Calculated properties

When polar orthorhombic (Pca21) Hf0.5Zr0.5O2 with Si on 3.12% of the cation sites and Ce on 3.12% of the cation sites (stress-free, one quasi-random Hf15Zr15SiCeO64 cell, single domain, axis 1 the long one and 3 along the polarization as counted from fluorite) is calculated with GGA-PBEsol (remark: not checked against measurements), the stiffness matrix element C11 is 366 GPa, the stiffness matrix element C22 is 370 GPa, the stiffness matrix element C33 is 355 GPa, the stiffness matrix element C23 is 129 GPa, the stiffness matrix element C13 is 115 GPa and the stiffness matrix element C12 is 147 GPa.
We ran rev-vdW-DF2 on decomposition of SiH3CH3* to CH3* + SiH3* on t-MoSi2(112) with Si termination and a precoverage of 19.4 Mo/nm² (cell cross-section 1.24 nm^2) (remark: this method missed its lab check on clean surfaces' barriers) and found that its transition-state energy referenced to the vapour-phase reactant is -1.70 eV.
We ran ωB97M-V//ωB97X-D3(BJ) on the gas-phase reaction RuHF4 + H2 → RuH2F3 + HF (remark: this method missed its lab check on activation energies; a lower saddle may exist; one step's saddle wasn't found in DFT) and found that its relative enthalpy of the transition state at 298 K, quartet path, step 1/2, versus separated reactants is 168.3 kJ mol⁻¹.
When Zn in an interstitial position (Zn_i) in ordered AlSb0.5As0.5 (space group P-4m2) (chemically ordered alloy) is calculated with r2SCAN+rVV10 with HSE06 band edges (remark: a lower state may be missing), the zero-phonon line for hole capture in charge state 0 is 0.87 eV, the structural relaxation energy after a defect of charge 0 captures a hole is 0.07 eV and the emission FWHM at 300 K for hole capture in charge state 0 is 0.14 eV.
When the C-vacancy pair (C_N–V_O) in sinoite (Si2N2O) (energetically preferred configuration in each charge state) is calculated with DD-r2SCAN (remark: not checked against measurements), the minimum eigenvalue of the elastic dipole tensor P(q = -1), electron chemical potential at the VBM (positive for a defect that expands the host) is -12.7 eV, the elastic dipole tensor, middle principal component, q = -1, EF at VBM, positive if the defect expands the lattice is 1.5 eV and the elastic dipole tensor, max. principal value (q = -1, EF at VBM, > 0 for expansion) is 5.5 eV.
We ran r²SCAN on a Zn atom (bonded to 4 O; 3.75 Å from the defect) at interstitial H (charge -1; as a hydroxyl; nearest metals Zn at 2.4 Å, Zn at 2.6 Å, Zn at 2.7 Å, Zn at 2.9 Å and Zn at 3.0 Å) in non-crystalline In-Zn oxide of metal composition In:Zn = 1:5 (remark: not checked against measurements; a learned potential made the glass; it may ionize in a larger cell; metals trap two of the electrons, and in HSE06 such forms are almost never as stable as charge +1; without the cell's charged background, about 0.2 eV higher per unit of positive charge; with the core hole its sign may differ) and found that its Zn 1s binding energy shift without final-state effects, relative to the Zn average in the defect-free film is 0.10 eV and its Zn 1s binding energy shift in the initial-state approximation, relative to the same atom without the defect is 0.02 eV.
We ran ωB97M-V//ωB97X-D3(BJ) on the gas-phase dissociation SiF3(hmds) → SiF3 + hmds (hmds: bis(trimethylsilyl)amido) (remark: not checked against measurements) and found that its 0 K bond dissociation energy is 5.45 eV.
When the etch step (*P)2(*PCl)GaCl → the surface without it + GaCl(g) (GaCl leaving; once the site has reacted with 1 Cl2) on GaP(110) at zero adsorbate coverage (1.25 nm^2 surface supercell) is calculated with HSE06-D3(BJ)//r2SCAN+rVV10 (remark: not checked against measurements), the energy change of reaction through to fully separated products is 3.36 eV and the E_des of the gaseous product is 1.38 eV.
We ran ωB97M-V/SMD//B3LYP-D4 on low-k OSG Si-O scission by HF with HCl (aqueous, cluster model Si(CH3)(OH)2-OSi(OH)3) (associative mechanism, 3 additional explicit waters, preformed etchant complex at 1 mol/L) (remark: this method missed its lab check) and found that its G(reactant complex) − G(separated reactants) at 25 °C is 9.7 kJ mol⁻¹, its relative Gibbs free energy of TS1 (Si-F bond forming and 2 H transfers, 25 °C, separated reactants set to zero) is 42.3 kJ mol⁻¹, its free-energy difference at 25 °C (first intermediate, an adduct, minus separated reactants) is 31.2 kJ mol⁻¹, its ΔG‡(TS2, H transfer) measured from the separated reactants at 25 °C is 40.6 kJ mol⁻¹, its G_rel of intermediate 2 (adduct, 25 °C, reference: reactants at infinite separation) is 34.9 kJ mol⁻¹ and its ΔGPC relative to isolated reactants (T = 25 °C) is -2.6 kJ mol⁻¹.
When the aqueous oxidation of the Ge-Si bond of GeHF2-SiH3 (a cluster model of SiGe) by H2O2 (3 further explicit waters, etchant at 1 mol/L, multistep oxidation) is calculated with LC-ωPBE-D3(BJ)/SMD//B3LYP-D4 (remark: this method missed its lab check; the change with temperature is unreliable; ωB97M-V's barriers for Ge and SiGe are far above those from measured etch rates), the log10 of the Eyring rate constant per bond (s⁻¹) at 80 °C and 1 M etchant is -4.8.
When an ordered monolayer of the carboxylic acid C8H8O2 (R-COOH → RCOO* + ½ H2, R = benzyl) on bare Al(111) (3.63 molecules per nm², 1 per cell) is calculated with optB88-vdW on rev-vdW-DF2 geometries (remark: this kind of calculation missed its lab check; such changes were mostly too negative; noisy by about 0.05 eV; a thicker slab binds a little more weakly), the ΔΦ is -1.26 eV.
When the reaction S(g) → S(surface) on clean Au(100) surface after uptake of 0.7 S atoms/nm² (1.34 nm^2 surface supercell) is calculated with RPBE//r2SCAN+rVV10 (remark: r2SCAN+rVV10 missed its lab check), the average ΔE of reaction over the coverage range from zero to the present coverage is -3.10 eV.